Calculated properties

r2SCAN+rVV10 run on methylated a-SiO2 (SiOCH model) with 2.8 Si-CH3 and 1.4 OH per nm², MoCl5 adsorbed on a full inhibitor layer of (dimethylamino)trimethylsilane (bound by SiMe3(NMe2) + H* → SiC3H9* + C2H7N; 0.7 per nm²), cell footprint 1.45 nm² (remark: not checked against measurements; one patch of a glass that a learned potential made; the slab may have a lower form) finished: energy of molecular adsorption, with negative values meaning bound = -0.55 eV
ωB97M-V//r2SCAN+rVV10 run on amorphous Si3N4 with surface densities of 4.3 NH2 and 4.3 NH per nm², GeH4 adsorbed, cell footprint 1.16 nm² (remark: not checked against measurements; one patch of a glass that a learned potential made; the slab has a lower form) finished: energy of molecular adsorption, with negative values meaning bound = -0.39 eV